Simulation summary

Compound, Symmetry, System, Functional, Remark, Result
polar orthorhombic hafnium oxide, "Pca21, No. 29", "nitrogen substitutional on oxygen neighboring a silicon substitutional on hafnium (N_O–Si_Hf), charge +3, at a 3-fold site of O, C1 symmetry, local vibrational mode: the highest of 2", RPBE at r2SCAN's lattice, "its lab check passed, but had no case like this", harmonic wavenumber ν̃ 927 cm-1
alpha-cristobalite SiO2 (101) surface carrying 4.9 × 10¹⁴ single silanols/cm², -, "band of the O-H stretch of weakly hydrogen-bonded OH bonded to Si (the 2nd highest in wavenumber of 3 such; one mode per cell) at the reacting site after the step O-H* + HfI4 → O-HfI3* + HI, cell area 1.6 nm²", HSE06-D3(BJ), not checked against measurements; the product may have lower forms, IR intensity per cell with the field normal to the surface 130 km/mol